Computed values

crystal & system & method & mean length of the stretching bonds [Å] & Cartesian force constant between the bond's two atoms (along the bond) [eV/Å²] & hydrogen-bond length from H to I [Å] \\
\hline
(101) surface of α-cristobalite SiO₂ with 4.9 Q³ silanols/nm² & band of the O-H stretch of weakly hydrogen-bonded OH bonded to Si (one mode per cell) at the reacting site before the step O-SiH2I* + H2O → O-SiH2(OH)* + HI (earlier: SiH2I2 binds at O-H and loses I as HI), cell covering 1.6 square nanometres & r²SCAN+rVV10 & 0.967 & 46.8 & 2.83 \\